Simulation summary

| Formula | Space group | System | Theory | Remark | Result |
|---|---|---|---|---|---|
| cubic BAs | - | Ru$_\text{B}$, charge +1 | r2SCAN | - | direction-independent on-site spring constant k of ruthenium 23.9 eV/Å² |
| C | Fd-3m | Ru on C's site, neutral | PBEsol | from a small supercell, whose images affect the defect strongly | direction-independent on-site spring constant k of ruthenium 46.6 eV/Å² |
| wurtzite GaN | #186 | Ru$_\text{Ga}$, charge +1 | HSE06 | from a small supercell, whose images affect the defect strongly | on-site force constant of Ru along the softest direction 19.1 eV/Å²; intermediate principal value of the onsite force-constant tensor Φ$_{ii}$ of the ruthenium atom 22.3 eV/Å²; largest eigenvalue of the on-site force-constant matrix of Ru 22.3 eV/Å² |
| zinc blende AlAs | #216 | Ru$_\text{Al}$, charge +1 | r2SCAN | - | direction-independent on-site spring constant k of ruthenium 16.1 eV/Å² |